Computed values

Q: What does r2SCAN give for intermetallic Ca2Pd2ZnGa (space group Ibam, No. 72)?
A: The bulk resistivity times mean free path along the axis where the product is largest is 44.6 ×10⁻¹⁶ Ω m².

Task: estimate the r2SCAN+rVV10 result for CsYSeS (space group P6_3mc, No. 186).
Answer: E above hull 4 meV atom⁻¹, cohesive energy 4.83 eV/atom and D_calc 4.58 g/cc

Task: estimate the r2SCAN result for intermetallic Y3In (space group I4/mmm, No. 139).
Answer: mean Bader atomic volume of yttrium 24.2 Å^3 and mean Bader atomic volume of indium 43.3 Å^3

Q: What does r2SCAN give for CaMgSn (space group P-62m)?
A: The calcium electric field gradient (Vzz) is 2.01 ×10²¹ V/m², the EFG asymmetry (Ca) is 0.33, the modulus of the calcium nuclear quadrupole coupling e²Qq/h is 1.98 MHz, the highest NQR transition frequency for Ca is 0.420 MHz, the magnesium electric field gradient (Vzz) is 0.59 ×10²¹ V/m² and the EFG asymmetry (Mg) is 0.73.